{"formula": "freestanding Hf0.5Zr0.5O2 membrane with (010) faces and 6 cation layers, derived from the polar oIII polymorph (Pca2_1)", "case": "polar c axis, alternating Hf/Zr planes, 2 × (O → NH) per 27 Å² surface cell on each side", "xc": "HSE06 on r2SCAN+rVV10 geometries", "remark": "not checked against measurements; sensitive to the arrangement of H; the k-mesh can miss a band edge", "ionization energy averaged over both surfaces [eV]": 6.24, "electron affinity E_vac − E_C (avg. of both sides) [eV]": 1.60, "calculated electronic band gap (counting any surface states) [eV]": 4.6}
{"formula": "freestanding (110)-oriented monoclinic HfO2 (P21/c) thin film with a thickness of 8 cation layers", "case": "1 O per face in a 38 Å² surface unit cell, each replaced with 2 Cl", "xc": "one-shot HSE06 on r2SCAN+rVV10 orbitals and geometries", "remark": "not checked against measurements; the k-mesh can miss a band edge", "ionization energy averaged over both surfaces [eV]": 9.08, "electron affinity E_vac − E_C (avg. of both sides) [eV]": 3.73, "calculated electronic band gap (counting any surface states) [eV]": 5.3}
{"formula": "freestanding (011)-oriented monoclinic ZrO2 (P21/c) thin film with a thickness of 12 cation layers", "case": "bare surfaces", "xc": "r2SCAN+rVV10", "remark": "not checked against measurements; the k-mesh can miss a band edge", "ionization energy averaged over both surfaces [eV]": 6.30, "electron affinity E_vac − E_C (avg. of both sides) [eV]": 2.12, "calculated electronic band gap (counting any surface states) [eV]": 4.2}